Calculated properties

We ran MS-PBEl on NiAl in C2/m and found that its density of states within about 0.2 eV of the Fermi level is 0.370 states/eV per atom and its mean Fermi velocity is 4.916 10⁵ m/s.
We ran WC on Ti4Al in I4/m and found that its density of states within about 0.2 eV of the Fermi level is 1.357 states/eV per atom.
We ran rVV10 on SrLaCuGa in F-43m (using the CaLaCuGa cell parameters) and found that its density of states within about 0.2 eV of the Fermi level is 0.679 states/eV per atom and its mean Fermi velocity is 4.562 10⁵ m/s.
When W5Mo4 in C2/m is calculated with DFT-r2SCAN, the density of states within about 0.2 eV of the Fermi level is 0.457 states/eV per atom.
When AlZr3 in P-6m2 (using the MgZr3 cell parameters) is calculated with DFT-HSE06, the density of states within about 0.2 eV of the Fermi level is 0.786 states/eV per atom and the mean Fermi velocity is 3.432 10⁵ m/s.
We ran DFT-PBEsol on antiperovskite Ce3InN and found that its density of states within about 0.2 eV of the Fermi level is 2.047 states/eV per atom, its spin polarisation near the Fermi level is 39.66 % and its largest spin moment on one atom is 0.513 μB.
We ran r2SCAN-L on Y3Ru2Au in P4/mmm (+3% uniaxial strain along [100]) and found that its density of states within about 0.2 eV of the Fermi level is 0.557 states/eV per atom and its uniaxial stress, positive in tension is 3.530 GPa.
When CrC in Fm-3m (+0.8% biaxial strain in the (110) plane) is calculated with DFT-r2SCAN, the density of states within about 0.2 eV of the Fermi level is 0.469 states/eV per atom, the mean Fermi velocity is 2.653 10⁵ m/s, the spin polarisation near the Fermi level is 73.50 %, the largest spin moment on one atom is 2.035 μB, the energy relative to the unstrained cell is 1.167 meV/atom and the mean in-plane stress, positive in tension is 2.833 GPa.